First-principles data

HSE06 run on spinel CdCr2S4 (Fd-3m), biaxially strained by +1% in the (001) plane finished: net spin moment = 0.86 μ_B/atom; vs expt.: unstrained CdCr2S4 (spinel, Fd-3m): saturation moment per atom = 0.86 μB
PBE run on Cs2AgCrCl6 (P-3m1) finished: net spin moment = 0.30 μ_B/atom